First-principles data

Q: What does DFT (r2SCAN) give for a neutral missing Mo atom (v_Mo) (site 1 of 2) in intermetallic NbMo5Pt2 [P-4m2, #115] (32-atom supercell)?
A: The density of states within about 0.4 eV of the Fermi level is 0.995 states/eV per atom.

Task: estimate the r2SCAN+SOC result for TaW3Mo2N6 (tantalum tungsten molybdenum nitride) [Cm, #8].
Answer: density of states within about 0.4 eV of the Fermi level 0.476 states/eV per atom

Q: What does DFT (PBEsol) give for Al1 N2 Si1 Ti4 [P-6m2, #187]?
A: The density of states within about 0.4 eV of the Fermi level is 0.440 states/eV per atom.

Task: estimate the DFT (PBEsol) result for Ag3 Al5 Ga1 La3 Pd3 [Cm, #8] (near pair).
Answer: density of states within about 0.4 eV of the Fermi level 0.662 states/eV per atom and interaction energy of the pair (negative for attraction) 0.009 eV

Q: What does hybrid DFT (HSE06) give for a neutral C vacancy in Nb8CN3 [P-3m1] (48-atom cell)?
A: The density of states within about 0.4 eV of the Fermi level is 0.396 states/eV per atom.

Q: What does BEEF-vdW give for a neutral La vacancy (14-fold site) in La5Ga2Sn [I4/mcm] (32-atom cell)?
A: The density of states within about 0.4 eV of the Fermi level is 1.205 states/eV per atom.

Q: What does r2SCAN+SOC give for Ag on the Ir site (Ag_Ir) in intermetallic NbRuIr2 [P4/mmm, #123] (site fraction 1/16)?
A: The density of states within about 0.4 eV of the Fermi level is 0.648 states/eV per atom.

Task: estimate the DFT (PBEsol) result for intermetallic Ba2CuGa3Al4 [P-4m2, #115].
Answer: density of states within about 0.4 eV of the Fermi level 0.365 states/eV per atom

Task: estimate the r2SCAN+SOC result for Sc5Te2 (scandium telluride) [Cmcm, #63].
Answer: density of states within about 0.4 eV of the Fermi level 0.965 states/eV per atom

Q: What does DFT (PBEsol) give for orthorhombic Ag3Sn?
A: The density of states within about 0.4 eV of the Fermi level is 0.247 states/eV per atom.

Q: What does HSE12 give for Sc4As3Se [Cmmm]?
A: The density of states within about 0.4 eV of the Fermi level is 0.199 states/eV per atom.

Q: What does DFT (PBEsol) give for W on the Nb site (W_Nb) (site 4 of 4) in Ta2Nb4C3 (tantalum niobium carbide) [Cm, #8] (site fraction 1/12)?
A: The density of states within about 0.4 eV of the Fermi level is 0.410 states/eV per atom.

Q: What does r2SCAN+rVV10 give for Ta on the Sc site (Ta_Sc) in intermetallic Sc2ZrCo3 [P4/mmm, #123] (site fraction 1/8)?
A: The density of states within about 0.4 eV of the Fermi level is 0.412 states/eV per atom, the spin polarisation near the Fermi level is 48.71 % and the largest spin moment on one atom is 1.267 μB.

Q: What does hybrid DFT (HSE06) give for LaTiPO [P4/nmm]?
A: The density of states within about 0.4 eV of the Fermi level is 0.337 states/eV per atom.

Task: estimate the r2SCAN+rVV10 result for Sn on the In site (Sn_In) (next to 3 Co, 3 Cu and 3 In) in intermetallic CoCuIn2 [P6/mmm, #191] (site fraction 1/18).
Answer: density of states within about 0.4 eV of the Fermi level 0.373 states/eV per atom, spin polarisation near the Fermi level -25.40 %, net spin moment of the cell 13.07 μB and largest spin moment on one atom 1.631 μB

Q: What does hybrid DFT (HSE06) give for W on the Ir site (W_Ir) in L12 TiIr3 (8.33% W substitution)?
A: The density of states within about 0.4 eV of the Fermi level is 0.384 states/eV per atom.

Q: What does DFT (PBEsol) give for C1 Hf2 N7 Nb2 Zr4 [C2/m, #12] (mid pair)?
A: The density of states within about 0.4 eV of the Fermi level is 0.359 states/eV per atom and the interaction energy of the pair (negative for attraction) is 0.067 eV.

Task: estimate the hybrid DFT (HSE06) result for intermetallic Ca2Au3InGa4 [P-4m2, #115].
Answer: density of states within about 0.4 eV of the Fermi level 0.338 states/eV per atom

Task: estimate the hybrid DFT (HSE06) result for a neutral missing Pd atom (v_Pd) in intermetallic Ca4PdAg [P4/mmm, #123] (24-atom supercell).
Answer: density of states within about 0.4 eV of the Fermi level 0.529 states/eV per atom

Task: estimate the AM05 result for TaNb4N5 (tantalum niobium nitride) [Cm, #8].
Answer: density of states within about 0.4 eV of the Fermi level 0.148 states/eV per atom

Task: estimate the r2SCAN+D3(BJ) result for a neutral Ca antisite on the Y site (Ca_Y) in CaY2SnN (calcium yttrium tin nitride) [P4/mmm, #123] (30-atom supercell).
Answer: density of states within about 0.4 eV of the Fermi level 0.355 states/eV per atom

Task: estimate the hybrid DFT (HSE06) result for a neutral Pt antisite on the Au site (Pt_Au) in intermetallic Y3Pt2Au3 [P31m, #157] (24-atom supercell).
Answer: density of states within about 0.4 eV of the Fermi level 0.454 states/eV per atom

Task: estimate the DFT (r2SCAN) result for a neutral Sc antisite on the Pd site (Sc_Pd) in full-Heusler ScPd2Pb (32-atom supercell).
Answer: density of states within about 0.4 eV of the Fermi level 0.458 states/eV per atom

Q: What does OFR2 give for Cd substituting for Al in MgPt9Al2 [P4/mmm] (1 in 8)?
A: The density of states within about 0.4 eV of the Fermi level is 0.672 states/eV per atom.

Q: What does DFT-LDA give for Ir substituting for Pd (10-fold site) in Ti3Co2Pd2As4 [Pm] (1 in 6)?
A: The density of states within about 0.4 eV of the Fermi level is 0.703 states/eV per atom.

Q: What does r2SCAN+rVV10 give for Fe on the Nb site (Fe_Nb) (4-fold site) in Nb3Si2 (niobium silicide) [P4/mbm, #127] (16.7% Fe substitution)?
A: The density of states within about 0.4 eV of the Fermi level is 0.516 states/eV per atom, the spin polarisation near the Fermi level is -6.17 %, the net spin moment of the cell is 3.334 μB and the largest spin moment on one atom is 2.904 μB.

Q: What does DFT (r2SCAN) give for intermetallic CoPt2Ni2 [R3m, #160]?
A: The density of states within about 0.4 eV of the Fermi level is 0.964 states/eV per atom, the spin polarisation near the Fermi level is -62.95 % and the largest spin moment on one atom is 2.107 μB.

Q: What does r2SCAN+D3(BJ) give for a neutral N antisite on the C site (N_C) (site 2 of 2) in C4 N1 O3 Ti8 [R-3m, #166] (32-atom supercell)?
A: The density of states within about 0.4 eV of the Fermi level is 0.373 states/eV per atom.

Q: What does DFT (PBEsol) give for Li on the Ag site (Li_Ag) in intermetallic PtAgCu2 [P4/mmm, #123] (site fraction 1/8)?
A: The density of states within about 0.4 eV of the Fermi level is 0.430 states/eV per atom.

Q: What does rev-vdW-DF2 give for Ge2 Si5 Sn7 [R3m, #160]?
A: The density of states within about 0.4 eV of the Fermi level is 0.097 states/eV per atom.

Q: What does r2SCAN+SOC give for intermetallic Mg2YPt9 [P4/mmm, #123]?
A: The density of states within about 0.4 eV of the Fermi level is 0.744 states/eV per atom.

Task: estimate the r2SCAN+rVV10 result for a neutral missing Fe atom (v_Fe) in intermetallic Ta2RuFe3 [P6_3/mmc, #194] (36-atom supercell).
Answer: density of states within about 0.4 eV of the Fermi level 0.975 states/eV per atom, spin polarisation near the Fermi level 3.41 %, net spin moment of the cell 39.26 μB and largest spin moment on one atom 2.621 μB